DFT results

compound	symmetry	method	hole effective mass in the ab plane [m_e]	hole effective mass along the c axis [m_e]
Rb4K2BiAs	P-6m2	r²SCAN+rVV10	2.9	3.7